MS0 predicts that Ta2Ru in #164 has a density of states within about 0.2 eV of the Fermi energy of 0.360 states/eV per atom and a total-energy difference E − E_I4/mmm of -30.13 meV atom⁻¹.
HSE06 gives RuPtAl2 in #47 a density of states within about 0.2 eV of the Fermi energy of 0.167 states/eV per atom and an average electron speed at the Fermi level of 9.272 10⁵ m/s.
AM05 predicts that W2CoIr3 in #166 (remark: not the ground state) has a density of states within about 0.2 eV of the Fermi energy of 1.276 states/eV per atom, a degree of spin polarisation around EF of -14.23 % and a maximum site-projected spin moment of 0.849 μ_B.
rVV10 gives HfTiNbGe in P4mm a density of states within about 0.2 eV of the Fermi energy of 0.760 states/eV per atom and an average electron speed at the Fermi level of 3.313 10⁵ m/s.
HSE06 gives SrRuGa in #129 a density of states within about 0.2 eV of the Fermi energy of 0.298 states/eV per atom.
PBEsol predicts that CaLaIrIn in #38 has a density of states within about 0.2 eV of the Fermi energy of 0.598 states/eV per atom, an average electron speed at the Fermi level of 3.721 10⁵ m/s, an arithmetic mean of the Voigt and Reuss shear moduli of 25.05 GPa, a polycrystalline Young's modulus (Hill) of 65.87 GPa, a ħω_p (directional average) of 3.307 eV and a ρ × λ (directional average) of 20.53 10⁻¹⁶ Ω m².
AM05 gives CuPdIn in #12 a density of states within about 0.2 eV of the Fermi energy of 0.394 states/eV per atom.
r2SCAN+SOC predicts that Pb4HgTeSe4 in #87 has a density of states within about 0.2 eV of the Fermi energy of 0.142 states/eV per atom.
LAK gives LaSc2Ga2 in #139 a density of states within about 0.2 eV of the Fermi energy of 0.703 states/eV per atom.
MS1 predicts that Ca2PdZnP2 in #187 has a density of states within about 0.2 eV of the Fermi energy of 0.393 states/eV per atom.
LDA predicts that Ta2VB4 in #71 has a density of states within about 0.2 eV of the Fermi energy of 0.368 states/eV per atom.
LDA predicts that BiCuOTe in #129 has a density of states within about 0.2 eV of the Fermi energy of 0.098 states/eV per atom.
TPSS gives Ge5Sn in I-4m2 a density of states within about 0.2 eV of the Fermi energy of 0.037 states/eV per atom.
HSE06 gives Nb3TiC2N2 in Pmm2 (on the lattice of Nb3VC2N2) a density of states within about 0.2 eV of the Fermi energy of 0.305 states/eV per atom.
optB88-vdW predicts that Ca2Sn2SiP in #99 has a density of states within about 0.2 eV of the Fermi energy of 0.417 states/eV per atom.
optB88-vdW predicts that MnFe2Pt in #166 (remark: not the ground state) has a density of states within about 0.2 eV of the Fermi energy of 0.849 states/eV per atom, an average electron speed at the Fermi level of 3.277 10⁵ m/s, a degree of spin polarisation around EF of -23.85 % and a maximum site-projected spin moment of 3.119 μ_B.
LDA (VWN) predicts that WNbC2 in #25 has a density of states within about 0.2 eV of the Fermi energy of 0.629 states/eV per atom and an average electron speed at the Fermi level of 3.600 10⁵ m/s.
PBEsol predicts that LaNi2B2 in #15 has a density of states within about 0.2 eV of the Fermi energy of 0.507 states/eV per atom, an arithmetic mean of the Voigt and Reuss shear moduli of 51.33 GPa, a polycrystalline Young's modulus (Hill) of 139.0 GPa, a Poisson's ratio (Hill) of 0.354, an aggregate compressional wave velocity VP of 5.616 km/s and a vt (polycrystal) of 2.669 km/s.
PBEsol gives Ca2ZnAl3 in #166 a density of states within about 0.2 eV of the Fermi energy of 0.536 states/eV per atom, a ħω_p (directional average) of 5.963 eV, a ħω_p,ab of 6.120 eV, an ωp ∥ c of 5.635 eV, a ρ × λ (directional average) of 10.50 10⁻¹⁶ Ω m² and a resistivity–mean free path product in the basal plane of 9.959 10⁻¹⁶ Ω m².
HSE03 gives TaB in #63 a density of states within about 0.2 eV of the Fermi energy of 0.196 states/eV per atom and an average electron speed at the Fermi level of 7.057 10⁵ m/s.
r²SCAN predicts that ScRh2NiB in P4/mmm (-1.5% biaxial strain in the (110) plane) has a density of states within about 0.2 eV of the Fermi energy of 0.055 states/eV per atom, an energy difference ΔE with respect to the unstrained lattice of 6.453 meV atom⁻¹ and an average in-plane normal stress (+ tensile, − compressive) of -5.360 GPa.
TM predicts that Sc4BS3 in #65 has a density of states within about 0.2 eV of the Fermi energy of 0.270 states/eV per atom.
r2SCAN+SOC gives TaNb3Ni2 in #38 (-2.4% biaxial strain in the (100) plane) a density of states within about 0.2 eV of the Fermi energy of 0.815 states/eV per atom, an energy difference ΔE with respect to the unstrained lattice of 7.981 meV atom⁻¹ and an average in-plane normal stress (+ tensile, − compressive) of -2.936 GPa.
PBEsol gives δ-AuSn in P63/mmc (+0.5% uniaxial strain along [0001]) a density of states within about 0.2 eV of the Fermi energy of 0.330 states/eV per atom, an average electron speed at the Fermi level of 11.52 10⁵ m/s, an energy difference ΔE with respect to the unstrained lattice of 0.263 meV atom⁻¹ and a uniaxial tensile stress (negative in compression) of 0.682 GPa.